Computed values

Within r2SCAN+rVV10 with HSE06 band edges, Cmcm ScGe(010) on I-42m Cu2ZnGeSe4(001) (remark: this method failed a lab check: a barrier's change between two metals on one substrate) is found to have an n-SBH of -0.08 eV and a p-SBH of 0.88 eV. Within r2SCAN, F as an interstitial at the interface of Sc3Si5(11-20) on Si(001) (1.12×10¹⁴ per cm²) (remark: another sort of site lies lower; an idealized interface; this method failed its lab check) is found to have a Schottky barrier height for electrons, φ_Bn of 0.16 eV and a valence-band Schottky barrier of 0.61 eV. Within r2SCAN with HSE06 band edges, the NbPtSi/ZnO(000-1) contact (remark: this method failed its lab check) is found to have an n-SBH of 0.22 eV and a p-SBH of 2.28 eV. the V3Si/Si(111) contact, with Pt segregation was studied in r2SCAN with HSE06 band edges (remark: this method failed its lab check), where its n-SBH equals 0.63 eV and its p-SBH equals 0.49 eV. the Ta(110)–K-terminated KMgF3(001) interface was studied in r2SCAN+rVV10 with HSE06 band edges, where its n-SBH equals 2.76 eV. Within r2SCAN+rVV10 with HSE06 band edges, Fm-3m Pt(100) on I41/amd In2S3(001) (remark: this method failed a lab check: a barrier's change between two metals on one substrate) is found to have an n-SBH of -0.05 eV and a p-SBH of 1.98 eV. the La5Si3/Ge(001) contact was studied in r2SCAN with HSE06 band edges, where its n-SBH equals 0.42 eV and its p-SBH equals 0.24 eV. the Co2Si/InGaAs2(001) contact was studied in r2SCAN with HSE06 band edges (remark: this method failed a lab check: a barrier's change between two contacts on one III–V crystal; this method failed a lab check: a barrier's change between two nitrides or other such compounds on Si or Ge), where its n-SBH equals 0.01 eV and its p-SBH equals 0.51 eV. Within r2SCAN+rVV10 with HSE06 band edges, the Mo(110)–Y2SiO5(−111) interface is found to have an n-SBH of 2.41 eV. Pm-3m NiAl(110) on Pmn21 Te2SO7(110) was studied in r2SCAN+rVV10 with HSE06 band edges (remark: this method failed a lab check: a barrier's change between two metals on one substrate), where its n-SBH equals 2.35 eV and its p-SBH equals 2.47 eV. NiGe(101)/Ge(111) interface with Bi substituted for Ge (1.79×10¹⁴ per cm²) was studied in r2SCAN (remark: an idealized interface; this method failed its lab check), where its Schottky barrier height for electrons, φ_Bn equals 0.29 eV and its valence-band Schottky barrier equals 0.07 eV. Within r2SCAN with hybrid band edges, La0.9Si0.1O1.55/Si3Ge (remark: a learned potential made the glass; this method failed its lab check) is found to have a CBO (La0.9Si0.1O1.55 relative to Si3Ge) of 2.328 eV and a VBO (hole barrier) of 2.198 eV.